1. Co4 Ge1 Mn3 (Fmmm): r2SCAN average DOS within approximately ±0.4 eV of the Fermi level 0.655 states/eV per atom, largest on-site spin moment 3.162 μB